With PBE, we obtain for SrHfS3 (Pm-3m) a bulk modulus B of 79 GPa.
Calculations on MgZnSe2 (R3m) with PET-OMAD-S+D3(BJ) (machine-learned potential) yield an elastic modulus C44 of 14.67 GPa.